Calculated properties

wurtzite AlN (P6_3mc, no. 186), Sc_{Al}-V_{Al} complex, charge -2, spin 1/2, about C1 symmetry, nucleus: N with 4 Al at 1.88 to 1.90 Å, 2.89 Å from the atom with the most spin
functional: r²SCAN on HSE06 geometries
¹⁴N NQCC: 0.05 MHz
Voronoi spin population of the atom: 0.034 electrons

hexagonal BN, Mg_{B}-N_{B} complex, at the measured lattice, charge 0, spin 1/2, about C1 symmetry, nucleus: N with 1 N at 1.31 Å, 1 B at 1.44 Å and 1 Mg at 1.94 Å, 1.31 Å from the atom with the most spin
functional: r²SCAN on HSE06 geometries
remark: the sign means little, as η is near 1
¹⁴N NQCC: 5.22 MHz

zircon (ZrSiO4), N_{O}-V_{O} complex, charge 0, spin 1/2, about Cs symmetry, nucleus: N with 1 Si at 1.64 Å and 2 Zr at 2.11 to 2.12 Å, part of the defect, 1.64 Å from the atom with the most spin
functional: r²SCAN on HSE06 geometries
remark: this charge is never the stable one
¹⁴N NQCC: 1.08 MHz
Voronoi spin population of the atom: 0.111 electrons

β-Si3N4 (P63/m), Pb on Si's site, charge -1, spin 1/2, about Cs symmetry, nucleus: N with 2 Si at 1.66 Å and 1 Pb at 2.13 Å, 2.13 Å from the atom with the most spin
functional: r²SCAN on HSE06 geometries
remark: this charge is never the stable one
¹⁴N NQCC: -2.06 MHz
Voronoi spin population of the atom: 0.097 electrons

tetragonal GeO2, N_{O}-N_{O} complex, charge -1, spin 1/2, about C1 symmetry, nucleus: N with 3 Ge at 1.82 to 1.83 Å, part of the defect, 2.7 Å from the atom with the most spin
functional: r²SCAN on HSE06 geometries
¹⁴N NQCC: -3.46 MHz
Voronoi spin population of the atom: 0.123 electrons